Computed values

r2SCAN meta-GGA run on P42/nmc-phase ZrO2 (tetragonal), polar-phase (011) in-plane lattice, ε∥ = -1%, this phase in its lowest-energy epitaxial orientation (remark: not checked against measurements) finished: computed bandgap energy = 4.61 eV
HSE06 on r2SCAN+rVV10 geometries run on RP-phase Sr2TiO4 with 2 Hf_Ti per 4 f.u., stress-free P21/c cell, most stable atomic arrangement found (remark: not checked against measurements) finished: computed bandgap energy = 4.21 eV